## O2(a) → 2 O(a) over Rh(211) predosed with Cl to 5.6 atoms/nm², supercell area of 1.07 nm²
rev-vdW-DF2 results
remark: not checked against measurements; an adsorbed state may be short-lived
reaction energy (each species adsorbed separately): -1.81 eV

## surface reaction HCOOH_ads → COOH_ads + H_ads on Ru(10-15) with 5.9 × 10¹⁴ cm⁻² of preadsorbed C2H5, supercell area of 1.35 nm²
optB88-vdW//rev-vdW-DF2 results
remark: not checked against measurements; the layer rearranges into a higher form than its reference, and a lower one may exist; the layer rearranges into a lower form than its reference; the layer has a lower arrangement that the search missed; the search may have missed a lower arrangement of the layer
reaction energy (each species adsorbed separately): -0.67 eV

## (111) surface of germanium with every outermost atom terminated by a single hydrogen atom, etch step (*Ge)GeF3 → *GeF + GeF2(g) (GeF2 leaving), cell area 1.25 nm²
HSE06-D3(BJ)//r2SCAN+rVV10 results
remark: r2SCAN+rVV10 missed its lab check on desorption
reaction energy (to the separated products): 1.28 eV

## loss of one H atom from adsorbed CH3CHCH2 to the Ir(100) surface, leaving CH3CHCH* and H*
r2SCAN+rVV10//rev-vdW-DF2 results
remark: not checked against measurements
reaction energy (each species adsorbed separately): -0.47 eV

## the reaction COH* → OH* + C* on Si-terminated HfSi(210) (axes b < c < a)
RPBE//rev-vdW-DF2 results
remark: not checked against measurements; the surface itself rearranges
reaction energy (each species adsorbed separately): -0.97 eV

## bond scission HCHO* → HCO* + H* on Mo(110) bearing 1.1 coadsorbed toluene per nm², supercell area of 1.75 nm²
optB88-vdW//rev-vdW-DF2 results
remark: not checked against measurements
reaction energy (each species adsorbed separately): -0.45 eV

## dissociation of adsorbed CH3C(CH3)NCHCH2 into CH3C(CH3)NCHCH* and H* on Al-terminated Ni2Al3(10-11)
rev-vdW-DF2 results
remark: not checked against measurements
reaction energy (each species adsorbed separately): 0.31 eV

## silicon (100) surface in the 2×1 reconstruction with one fluorine atom at each end of every dimer, etch step (*Si)2(*SiF)SiF + F2(g) → (*Si)(*SiF)SiF2 + *SiF (F2 breaking the Si-Si back bond; doped with P; P in place of a subsurface Si, two bonds from the site), cell area 1.18 nm²
r2SCAN+rVV10 results
remark: not checked against measurements; a state is metallic, and so sensitive to the k-mesh; for very heavy doping, and the dopant's effect is uncertain by about 0.1 eV
reaction energy (from the separated reactants to the product): -7.19 eV

## decomposition of SiH4* to SiH3* + H* over silicon-terminated tetragonal MoSi2(112) with preadsorbed fluorine (9.7 atoms/nm²), supercell area of 1.24 nm²
optB88-vdW//rev-vdW-DF2 results
remark: not checked against measurements; the surface itself rearranges; may include a further rebuilding of the surface
reaction energy (each species adsorbed separately): 0.13 eV

## bond cleavage in adsorbed AlH2(N(CH3)3) yielding the adsorbates AlH2 and N(CH3)3 on aluminum-terminated NiAl(100)
r2SCAN+rVV10//rev-vdW-DF2 results
remark: this method puts whole depositions too far uphill
reaction energy (each species adsorbed separately): 0.13 eV

## amorphous Si3N4 with 4.3 NH2 and 4.3 NH per nm², etch step (*N)Si(OH)3 + H2O(g) → *NH + Si(OH)4(g) (H2O breaking the last Si-N back bond, with a neighbouring group of the surface as the proton's relay; once the site has reacted with 2 H2O), at the Si that starts bonded to O at 1.63, O at 1.64, O at 1.64 and N at 1.71 Å, whose 1.71 Å bond breaks, 1.16 nm² cell
r2SCAN+rVV10 results
remark: not checked against measurements; its edge-sharing tetrahedra may be unusually reactive; one patch of a glass that a learned potential made; one site of one small amorphous model; the surface is metastable, as it has a lower form
reaction energy (from the separated reactants to the separated products): 0.73 eV
reaction energy (from the separated reactants to the adsorbed products, before desorption): -0.45 eV

## reaction Al(C2H5)Cl* → AlCl* + C2H5* on Al/Cu-terminated θ-CuAl2(101)
r2SCAN+rVV10//rev-vdW-DF2 results
remark: this method puts whole depositions too far uphill
reaction energy (each species adsorbed separately): -0.04 eV

## elementary step CO* → C* + O* on Ti5Si3(0001) (Si/Ti-terminated)
rev-vdW-DF2 results
remark: not checked against measurements; the program warned about an electronic state; an adsorbed atom has sunk below the surface
reaction energy (each species adsorbed separately): -5.06 eV

## SiH3Cl(ad) → SiH3(ad) + Cl(ad) on RuSi(110) (CsCl prototype, Ru/Si-terminated) with PF3 precoverage 3.1 nm⁻², supercell area of 0.97 nm²
RPBE//rev-vdW-DF2 results
remark: not checked against measurements; it may split as it lands
reaction energy (each species adsorbed separately): 0.38 eV

## (101) surface of α-cristobalite SiO2 with 4.9 Q³ silanols per nm², reaction In-O-H* + SiH3(NiPr2) → In-O-SiH3* + HNiPr2 (next cycle's ligand exchange; following O-H* + InMe3 → O-InMe2* + CH4 and then O-InMe2* + H2O → O-InMe(OH)* + CH4 and then O-InMe(OH)* + H2O → O-In(OH)2* + CH4; the grafted In is bonded to one O and one OH of the surface), cell area 1.63 nm²
rev-vdW-DF2//r2SCAN+rVV10 results
remark: not checked against measurements; other bonds change too; the starting surface has a lower form
reaction energy (from the separated reactants to the separated products): -0.62 eV
reaction energy (from the separated reactants to the adsorbed products, before desorption): -1.95 eV
desorption energy of the gaseous product: 1.33 eV

## dissociation of adsorbed AlH(CH3)2 into adsorbed Al(CH3)2 and H on Al/Sc-terminated Al3Sc(111) with 8.6 preadsorbed Br atoms per nm², supercell area of 1.16 nm²
RPBE//rev-vdW-DF2 results
remark: this method puts whole depositions too far uphill; the layer rearranges into a higher form than its reference, and a lower one may exist; an adsorbed state may be short-lived
reaction energy (each species adsorbed separately): -1.14 eV